InGa₃Te₄ (P6₃mc)
functional: r2SCAN+rVV10
calculated energy band gap: 0.54 eV

Mg₃Hg₂Se₅ (I4̄m2)
functional: a search for surface states (r2SCAN+rVV10)
calculated band gap narrowing due to unoccupied surface states: 0.00 eV
calculated in-gap extent of occupied surface states above the bulk VBM: 0.00 eV
calculated total extent of surface states into the band gap: 0.00 eV

La₂Al₇ (112̄1) surface (P3̄m1)
functional: r²SCAN
specific surface energy: 1.01 J m-2

LaRhIn2 (Cmcm)
functional: r²SCAN
theoretical density: 8.42 g/cm^3
decomposition energy (negative if stable): -47 meV per atom
E_coh per atom: 4.31 eV/atom
DOS at EF: 0.40 per eV per atom

SiP (P6₃/mmc)
functional: r2SCAN+rVV10
ΔEf: -0.17 eV/atom
experimental value: SiP (Cmc21): formation enthalpy -0.321 eV/atom (298 K)

Hg3Te2Se (Imm2)
functional: r2SCAN+rVV10
ΔEf: -0.18 eV/atom

Na₂SiO₃ (Cmc2₁)
functional: G0W0 from r2SCAN
bandgap calculated with G0W0: 7.58 eV

HfPdSi (101) surface (Pnma)
functional: r²SCAN
specific surface energy: 2.35 J m-2

Ag32Sn7MoSe32 (Cm)
functional: r2SCAN+rVV10
remark: the magnetic order is undecided
highest magnetic moment on any atom: 1.24 μB
μ0M: 0.01 T
lowest energy among non-FM spin configurations, referenced to FM: 0.0 meV per magnetic atom

Dy₃AsSe₂ (Immm)
functional: r2SCAN+rVV10
mean atomic volume: 23.6 Å³/atom

Ag₃Ge₅P₆ (411) surface (I4̄3m)
functional: r²SCAN
remark: perhaps lowered by a distortion
specific surface energy: 0.92 J m-2

Ba₄MgSi₂N₆ (Fddd)
functional: r2SCAN+rVV10
theoretical density: 5.25 g/cm^3
decomposition energy (negative if stable): -10 meV per atom
E_coh per atom: 5.00 eV/atom